Relaxed structures from a DFT study of Ca on Sn's site in SnO2 (P42/mnm)

They can include metastable forms and reference structures, such as a clean host or a free molecule. Learned potentials proposed many of the starting structures, and made any amorphous part.

A periodic cell (CaO80Sn39, charge -1, net moment 1 μB), relaxed in HSEsol:
120
Lattice="9.4363 -4.7181 -6.3447 -4.7181 -9.4363 6.3447 -9.4363 4.7181 -6.3447" pbc="T T T"
O 0.991 -0.989 -10.908
O 1.511 -3.349 -9.49
O -1.463 -1.454 -9.508
O -3.331 1.476 -9.497
O -3.792 -5.61 -7.944
O -0.895 -3.788 -7.937
O 3.822 -3.804 -7.916
Sn -2.355 -2.363 -7.937
Sn 2.372 -2.354 -7.937
O -3.807 -0.923 -7.927
O 0.925 -0.918 -7.92
O -5.639 0.898 -7.924
O -3.209 -7.875 -6.367
Sn 4.742 -4.746 -6.352
O 1.478 -3.289 -6.355
O 6.184 -3.287 -6.367
O 3.276 -6.172 -6.347
O -1.399 -6.102 -6.337
Sn -4.71 -4.726 -6.349
Sn 0.022 -4.696 -6.345
O -3.272 -3.273 -6.345
O -6.16 -1.449 -6.344
O -1.448 -1.44 -6.345
Sn -4.717 -0.008 -6.344
O -7.99 1.447 -6.347
O -3.274 1.433 -6.334
Ca -9.363 4.646 -6.304
O -0.91 -8.509 -4.765
O 3.777 -8.536 -4.75
Sn -2.362 -7.056 -4.773
Sn 2.357 -7.078 -4.76
Sn 7.073 -7.085 -4.77
O 0.931 -5.631 -4.763
O -5.642 -3.801 -4.772
O -0.889 -3.768 -4.753
O 3.828 -3.823 -4.778
Sn -7.08 -2.36 -4.761
Sn -2.358 -2.353 -4.756
Sn 2.403 -2.388 -4.773
O 0.959 -0.95 -4.84
O -8.52 -0.922 -4.765
O -3.807 -0.917 -4.753
O -5.631 0.907 -4.764
Sn -7.058 -7.097 -4.743
O -3.809 -5.608 -4.748
O 5.617 -5.649 -4.748
Sn -7.07 2.354 -4.74
O -5.675 -8.475 -4.617
Sn 0.091 -0.089 -3.253
Sn -4.718 -9.432 -3.177
Sn -0.021 -9.41 -3.185
Sn 4.714 -9.429 -3.17
O -3.258 -7.969 -3.165
O 1.434 -7.982 -3.171
O 6.152 -7.997 -3.177
O 3.276 -6.168 -3.171
O -1.434 -6.148 -3.183
Sn -9.412 -4.74 -3.174
Sn -4.739 -4.714 -3.172
Sn 0.015 -4.72 -3.179
Sn 4.718 -4.723 -3.17
O -7.989 -3.282 -3.178
O -3.281 -3.281 -3.179
O 1.496 -3.328 -3.205
O -6.169 -1.45 -3.174
O -10.875 -1.434 -3.177
O -1.466 -1.42 -3.164
Sn -9.42 0.001 -3.172
Sn -4.736 -0.002 -3.17
O -3.292 1.452 -3.161
O -1.365 -10.925 -3.149
O -6.211 -6.109 -3.149
O 0.981 -0.977 -1.762
Sn 2.268 -11.707 -1.586
O 0.896 -10.282 -1.58
O -5.639 -8.514 -1.576
O -0.926 -8.501 -1.585
O 3.787 -8.526 -1.581
Sn -7.085 -7.086 -1.584
Sn -2.365 -7.057 -1.594
Sn 2.355 -7.074 -1.585
O -8.517 -5.637 -1.57
O -3.822 -5.636 -1.591
O 0.918 -5.635 -1.582
O -10.326 -3.801 -1.604
O -5.647 -3.801 -1.584
O -0.914 -3.821 -1.602
Sn -7.086 -2.365 -1.585
Sn -2.383 -2.399 -1.575
Sn 2.369 -2.367 -1.605
Sn -11.756 -2.333 -1.574
O -8.522 -0.929 -1.587
O -3.823 -0.939 -1.608
O -1.415 -10.886 -0.008
O 3.286 -10.898 -0.022
Sn -4.717 -9.432 -0.027
Sn -0.026 -9.402 0.013
O -3.271 -7.984 0
O 1.43 -7.98 0.001
O -10.88 -6.167 -0.002
O -6.17 -6.178 0.009
O -1.447 -6.153 0.004
Sn -9.446 -4.723 0
Sn -4.744 -4.736 0.003
Sn 0.002 -4.705 -0.001
O -7.995 -3.281 0.003
O -3.318 -3.334 0.01
O -1.558 -1.511 -0.022
O 0.937 -10.346 1.561
O -5.614 -8.542 1.579
O -0.928 -8.518 1.606
Sn -7.072 -7.095 1.595
Sn -2.37 -7.067 1.591
O -3.83 -5.651 1.595
O -8.512 -5.632 1.591
O -0.91 -3.813 1.595
O -1.38 -10.924 3.142
O -3.297 -7.97 3.182
O -6.178 -6.152 3.182
O -5.692 -8.463 4.572

A periodic cell (CaO80Sn39, charge -2), relaxed in HSEsol:
120
Lattice="9.4363 -4.7181 -6.3447 -4.7181 -9.4363 6.3447 -9.4363 4.7181 -6.3447" pbc="T T T"
O 0.969 -0.972 -10.935
O 1.493 -3.332 -9.49
O -1.469 -1.458 -9.505
Sn 0 0 -9.518
O -3.34 1.484 -9.492
O -3.798 -5.612 -7.944
O -0.901 -3.786 -7.935
O 3.799 -3.809 -7.915
Sn -2.366 -2.359 -7.935
Sn 2.366 -2.353 -7.931
O -3.82 -0.917 -7.929
O 0.92 -0.918 -7.91
O -5.658 0.908 -7.922
O -3.168 -7.899 -6.344
O 3.276 -6.163 -6.345
O -1.395 -6.106 -6.344
Sn -4.717 -4.734 -6.344
Sn 0.018 -4.697 -6.344
Sn 4.737 -4.725 -6.344
O -3.278 -3.278 -6.344
O 1.456 -3.269 -6.344
O 6.16 -3.271 -6.344
O -6.164 -1.446 -6.345
O -1.456 -1.444 -6.345
Sn -4.73 0.004 -6.344
Sn 0 0 -6.344
O -7.992 1.442 -6.344
O -3.288 1.443 -6.344
O 3.791 -8.521 -4.76
Sn -2.343 -7.063 -4.766
Sn 2.359 -7.077 -4.761
Sn 7.061 -7.091 -4.766
O 0.928 -5.634 -4.76
O -5.634 -3.796 -4.765
O -0.901 -3.786 -4.754
O 3.799 -3.809 -4.774
Sn -7.077 -2.359 -4.759
Sn -2.366 -2.359 -4.754
Sn 2.366 -2.353 -4.758
O -8.52 -0.922 -4.764
O -3.82 -0.917 -4.76
O 0.92 -0.918 -4.779
O -5.658 0.908 -4.767
O -0.886 -8.51 -4.74
Sn -7.066 -7.09 -4.743
O -3.798 -5.612 -4.745
O 5.604 -5.644 -4.74
Sn -7.088 2.372 -4.743
O -5.687 -8.464 -4.59
Sn 0.018 -9.449 -3.17
Sn 4.706 -9.438 -3.175
O -3.249 -7.978 -3.16
O 1.449 -7.992 -3.169
O 6.147 -8.002 -3.174
O -1.428 -6.153 -3.174
O 3.269 -6.162 -3.17
Sn -9.418 -4.731 -3.174
Sn -4.731 -4.72 -3.169
Sn 0.013 -4.716 -3.175
Sn 4.701 -4.705 -3.17
O -7.987 -3.274 -3.175
O -3.29 -3.283 -3.17
O 1.493 -3.332 -3.199
O -1.469 -1.458 -3.184
O -10.865 -1.434 -3.171
O -6.167 -1.444 -3.175
Sn -9.424 0.002 -3.169
Sn -4.736 0.013 -3.174
Sn 0 0 -3.171
O -3.34 1.484 -3.197
O -1.378 -10.92 -3.147
O -6.211 -6.104 -3.146
O 0.969 -0.972 -1.754
Sn 2.37 -11.808 -1.601
O 0.94 -10.344 -1.578
O -5.638 -8.518 -1.565
O -0.898 -8.519 -1.584
O 3.802 -8.514 -1.58
Sn -7.084 -7.083 -1.586
Sn -2.352 -7.077 -1.59
Sn 2.359 -7.077 -1.585
O -3.817 -5.65 -1.59
O -8.517 -5.627 -1.57
O 0.917 -5.64 -1.58
O -10.322 -3.792 -1.604
O -5.646 -3.802 -1.584
O -0.92 -3.824 -1.599
Sn -7.077 -2.359 -1.584
Sn -2.375 -2.373 -1.578
Sn -11.779 -2.345 -1.578
Sn 2.348 -2.346 -1.601
O -8.509 -0.916 -1.584
O -3.832 -0.926 -1.604
O -1.43 -10.879 0
O 3.274 -10.879 0
Sn 0.012 -9.44 0
O -3.262 -7.992 0
O 1.446 -7.99 0
O -10.877 -6.165 0
O -6.174 -6.167 0
O -1.44 -6.159 0
Sn -9.455 -4.711 0
Sn -4.736 -4.739 0
Sn -0.001 -4.702 0
O -7.994 -3.273 0
O -3.323 -3.33 0
O -1.55 -1.537 0
Ca 0 0 0
O 0.94 -10.344 1.578
O -5.638 -8.519 1.566
O -0.898 -8.519 1.584
Sn -7.084 -7.083 1.587
Sn -2.352 -7.077 1.591
O -3.817 -5.65 1.591
O -8.517 -5.627 1.57
O -0.92 -3.824 1.6
O -1.378 -10.92 3.148
O -6.211 -6.104 3.146
O -3.249 -7.978 3.161
O -5.687 -8.464 4.59
